| Crystal | Symmetry | Theory | Lowest optical phonon at the zone centre (negative if imaginary) [cm⁻¹] | Mean electronic relative permittivity | Long-wavelength refractive index (mean over directions) | Birefringence (extraordinary less ordinary index) |
|---|---|---|---|---|---|---|
| defect chalcopyrite zinc thiogallate | I-4, No. 82 | DFT (PBEsol) | 104.3 | 6.254 | 2.501 | 0.024 |